Computed values

We ran PBEsol on HSE06 geometries on C on Si's site next to Mg on Si's site in 4H-SiC [P63mc] (4H polytype, charge 0, spin 1, on the hexagonal site of Si and the quasi-cubic site of Si, about C1 symmetry, nucleus: C with 3 Si at 1.85 to 1.86 Å, with the most spin) (remark: the ground state is unsure) and found that its ¹³C Fermi contact term a is 35.7 MHz, its ¹³C anisotropic hyperfine parameter b (A∥ = a + 2b) is 25.7 MHz and its N↑ − N↓ in the atom's Voronoi cell is 0.643 electrons.
We ran HSE on O on C's site next to O on C's site in C [Fd-3m] (charge -1, spin 1/2, about Cs symmetry, nucleus: C with 4 C at 1.53 to 1.55 Å, 2.33 Å from the atom with the most spin, mean of 2 alike) and found that its ¹³C Fermi contact term a is 43.3 MHz, its ¹³C anisotropic hyperfine parameter b (A∥ = a + 2b) is 4.05 MHz, its N↑ − N↓ in the atom's Voronoi cell is 0.036 electrons, its PAW-sphere s spin population of the atom is 0.006 electrons and its p-projected spin magnetization within the atom's PAW sphere is 0.019 electrons.